First-principles data

| crystal | symmetry | theory | remark | result |
|---|---|---|---|---|
| Pd5GaAs | P4/mmm, #123 | r2SCAN + SOC | The undoped crystal's own electrons and holes change the coefficient by 10 μV/K or more up to 10²⁰ per cm³ at 300 K, up to 10²¹ at 600 K and up to 10²¹ at 900 K, and the second set's often at heavier doping and lower temperature too. Those values hang on the overlap, and on giving electrons and holes the same relaxation time. r2SCAN can close a real gap | intrinsic a-axis conductivity normalised by the relaxation time τ at room temperature 180 ×10¹⁸ per Ω m s; intrinsic a-axis conductivity normalised by the relaxation time τ at 600 K 180 ×10¹⁸ per Ω m s; intrinsic a-axis conductivity normalised by the relaxation time τ at 900 K 180 ×10¹⁸ per Ω m s; undoped electrical conductivity over relaxation time along the c axis at room temperature 220 ×10¹⁸ per Ω m s; undoped electrical conductivity over relaxation time along the c axis at 600 K 230 ×10¹⁸ per Ω m s; undoped electrical conductivity over relaxation time along the c axis at 900 K 240 ×10¹⁸ per Ω m s |
| InGa4Sb5 | R3m, #160 | HSE06 + SOC | - | σ/τ (undoped, 300 K) 0.0061 ×10¹⁸ per Ω m s; σ/τ (undoped, 600 K) 0.16 ×10¹⁸ per Ω m s; σ/τ (undoped, 900 K) 0.62 ×10¹⁸ per Ω m s |
| BOS | P1 | r2SCAN + SOC | The undoped crystal's own electrons and holes change the coefficient by 10 μV/K or more up to 10¹⁸ per cm³ at 900 K, and the second set's often at heavier doping and lower temperature too. Those values hang on the gap, and on giving electrons and holes the same relaxation time. r2SCAN usually makes a gap too narrow. HSE06 gives these bands a gap of 2.17 eV | σ/τ (undoped, 900 K) 0.0047 ×10¹⁸ per Ω m s |
| gold(I) iodide (AuI) | P42/ncm, #138 | r2SCAN + SOC | - | σ/τ (undoped, 900 K) 0.0015 ×10¹⁸ per Ω m s |